DFT results

Ni2RhTiO6 (R3) by r2SCAN meta-GGA → magnetic moment 0.30 Bohr magnetons per atom
Heusler Ni$_2$MnSn by r2SCAN meta-GGA → compression modulus 153 GPa